DFT results

LAK ΔSCF on r²SCAN geometries predicts that an In atom (with a share of the trapped electrons; neighbours O at 2.19, 2.33, 2.37 and 2.40 Å; nearest metal Zn at 2.68 Å; 2.04 Å from the defect) at an O vacancy holding one H (charge -1; as H on metal; the missing O was bonded to 1 In, 1 Ga and 2 Zn; nearest metals Ga at 2.0 Å, In at 2.1 Å, Zn at 2.3 Å, Zn at 2.4 Å and In at 3.6 Å) in a-InGaZnO4 (remark: not checked against measurements; a learned potential made the glass; it may ionize in a larger cell; metals trap two of the electrons, and in HSE06 such forms are almost never as stable as charge +1; without the cell's charged background, about 0.2 eV higher per unit of positive charge) has an In 3d core-level binding energy shift relative to the In average in the defect-free film of -0.37 eV. HSE06 ΔSCF predicts that an In atom (bonded to 2 O at 2.02 to 2.17 Å and 2 As at 2.65 to 2.69 Å; 0.5 Å into the InAs from the interface) in a stack of HfO2/InAs(001) stack (In-terminated substrate) (remark: atoms' shifts narrowly missed their lab check; one small model of the interface) has an In 3d binding energy shift relative to the average inside the InAs layer of 0.11 eV. r²SCAN ΔSCF predicts that an In atom (neighbours O at 2.09, 2.13, 2.30 and 2.34 Å; H at 1.74 Å; nearest metal Ga at 3.07 Å; 1.74 Å from the defect) at interstitial H (charge -1; as H on metal; nearest metals In at 1.7 Å, Ga at 2.9 Å, In at 3.0 Å, In at 3.4 Å and In at 3.4 Å) in amorphous indium gallium zinc oxide with an atomic ratio of In:Ga:Zn = 3:1:2 (remark: not checked against measurements; a learned potential made the glass; usually not the lowest form at this charge; without the cell's charged background, about 0.2 eV higher per unit of positive charge) has an In 3d core-level binding energy shift relative to the In average in the defect-free film of -0.02 eV. HSE06 ΔSCF on r²SCAN geometries gives the point defect Ca_In in c-In2O3 (charge -1, on the In site with 6 O at 2.18 Å, atom: In with 6 O at 2.14 to 2.26 Å, 3.4 Å from the defect) (remark: such values missed their lab check, which had only other elements) an In 3d binding energy shift with respect to the corresponding site in the pristine bulk of -0.43 eV and an In 3d core-level shift with respect to the site-averaged pristine bulk value of -0.42 eV. LAK ΔSCF on r²SCAN geometries gives an In atom (with a share of the trapped electrons; neighbours O at 2.14, 2.16, 2.21 and 2.21 Å; H at 2.37 Å; nearest metal In at 3.00 Å; 2.37 Å from the defect) at an O vacancy holding one H (charge -1; as H on metal; the missing O was bonded to 2 In and 2 Zn; nearest metals Zn at 1.9 Å, Zn at 2.0 Å, In at 2.2 Å, In at 2.4 Å and Zn at 3.3 Å) in amorphous In-Zn-O with In:Zn = 1:2 (remark: not checked against measurements; a learned potential made the glass; it may ionize in a larger cell; metals trap two of the electrons, and in HSE06 such forms are almost never as stable as charge +1; without the cell's charged background, about 0.2 eV higher per unit of positive charge) an In 3d core-level binding energy shift relative to the In average in the defect-free film of -0.36 eV. LAK ΔSCF on r²SCAN geometries gives an In atom (with a share of the trapped electrons; neighbours O at 2.13, 2.23, 2.29, 2.31 and 2.50 Å; nearest metal In at 2.98 Å; 1.99 Å from the defect) at an O vacancy (charge 0; the missing O was bonded to 2 In, 1 Ga and 1 Zn; nearest metals In at 1.6 Å, In at 2.0 Å, Zn at 2.5 Å, Ga at 2.8 Å and Zn at 3.6 Å) in amorphous In-Ga-Zn oxide (In:Ga:Zn = 5:1:3) (remark: not checked against measurements; a learned potential made the glass) an In 3d core-level binding energy shift relative to the In average in the defect-free film of -0.09 eV. r²SCAN ΔSCF predicts that an In atom (with a share of the trapped electrons; neighbours O at 2.21, 2.26, 2.31 and 2.65 Å; nearest metal Zn at 2.97 Å; 2.1 Å from the defect) at an O vacancy holding one H (charge -1; as H on metal; the missing O was bonded to 1 In, 1 Ga and 1 Zn; nearest metals Ga at 2.0 Å, In at 2.1 Å, Zn at 2.4 Å, In at 3.2 Å and Zn at 3.5 Å) in amorphous indium gallium zinc oxide with an atomic ratio of In:Ga:Zn = 1:1:4 (remark: not checked against measurements; a learned potential made the glass; it may ionize in a larger cell; metals trap two of the electrons, and in HSE06 such forms are almost never as stable as charge +1; without the cell's charged background, about 0.2 eV higher per unit of positive charge) has an In 3d core-level binding energy shift relative to the In average in the defect-free film of -0.98 eV. LAK ΔSCF on r²SCAN geometries predicts that an In atom (neighbours O at 2.11, 2.14, 2.21, 2.23, 2.24 and 2.26 Å; nearest metal Zn at 2.93 Å) in amorphous indium gallium zinc oxide with an atomic ratio of In:Ga:Zn = 4:2:3 (pristine, quenched model 2) (remark: not checked against measurements; a learned potential made the glass) has an In 3d core-level binding energy shift relative to the In average in the defect-free film of -0.21 eV.